Crystal; Symmetry; Theory; Energy of formation [eV per atom]
HfZr3O8; P-1; r²SCAN+rVV10; -3.82
TlHoTe2; R-3m; r²SCAN+rVV10; -1.23
1T-VS2; -; r²SCAN+rVV10; -1.04
HfTa3C4; Cmmm; DFT (r2SCAN); -0.81
Hf2SiC; P6_3/mmc, #194; DFT (r2SCAN); -0.85
Mg2SeS; P3m1, #156; r²SCAN+rVV10; -1.54
α-AgAlO2; -; DFT (r2SCAN); -2.19
BaAg6F12; R-3m, #166; DFT (r2SCAN); -1.74